Calculated properties

epsilon-titanium monoxide by DFT (r2SCAN) -> minimum over directions of the phonon-limited resistivity ρ at 300 K (r2SCAN, with SOC correction if any) 23.88 μΩ-cm
La3Cu2Ge4 (space group C2/m, No. 12) by DFT (r2SCAN) -> minimum over directions of the phonon-limited resistivity ρ at 300 K (r2SCAN, with SOC correction if any) 47.57 μΩ-cm
Zr6ZnIn5 (space group Cmmm) by DFT (r2SCAN) -> minimum over directions of the phonon-limited resistivity ρ at 300 K (r2SCAN, with SOC correction if any) 16.95 μΩ-cm
Zr3NiO (space group Cmcm, No. 63) by DFT (r2SCAN) -> minimum over directions of the phonon-limited resistivity ρ at 300 K (r2SCAN, with SOC correction if any) 49.27 μΩ-cm
Ca2Pd6As5 (space group I4/mmm, No. 139) by DFT (r2SCAN) -> minimum over directions of the phonon-limited resistivity ρ at 300 K (r2SCAN, with SOC correction if any) 46.29 μΩ-cm
Sc3Rh4Al (space group P4/mmm), spin-orbit: if heavy by DFT (r2SCAN) -> minimum over directions of the phonon-limited resistivity ρ at 300 K (r2SCAN, with SOC correction if any) 7.82 μΩ-cm, resistivity anisotropy ρ_max/ρ_min (r2SCAN, with any spin-orbit correction) 1.29, ρ_ph(77 K) from Ziman's formula (r2SCAN, with any SOC correction) 1.24 μΩ-cm, phonon-limited TCR at 300 K 0.375 % per K, electron Drude lifetime τ_D at T = 300 K from r2SCAN, with spin–orbit correction if any 47.5 fs, unscreened plasma frequency (r2SCAN, spin-orbit corrected where applicable) 3.35 eV
Zr3Cu4Ge2 (space group P-62m) by DFT (r2SCAN) -> minimum over directions of the phonon-limited resistivity ρ at 300 K (r2SCAN, with SOC correction if any) 72.71 μΩ-cm
V3Al2C (space group P4_132, No. 213) by DFT (r2SCAN) -> minimum over directions of the phonon-limited resistivity ρ at 300 K (r2SCAN, with SOC correction if any) 96.74 μΩ-cm